{"formula": "MgZnPb₂As₄", "sg": "I4̄, no. 82", "case": "cell parameters taken from MgZnSn₂As₄", "xc": "GGA-PBEsol", "remark": "without LO-TO splitting", "ω_max(Γ) [cm-1]": 324}
{"formula": "HfSSe", "sg": "P3m1", "case": "+1% biaxial strain in the (0001) plane", "xc": "PET-OMAD-S+D3(BJ) (machine-learned potential)", "remark": "without LO-TO splitting", "ω_max(Γ) [cm-1]": 317}
{"formula": "SnSi₄C", "sg": "Imm2, no. 44", "xc": "HSE", "remark": "without LO-TO splitting", "ω_max(Γ) [cm-1]": 573}
{"formula": "Pb₂Sn₂SeTe₃", "sg": "R3̄m, no. 166", "xc": "GGA-PBEsol", "remark": "without LO-TO splitting", "ω_max(Γ) [cm-1]": 133}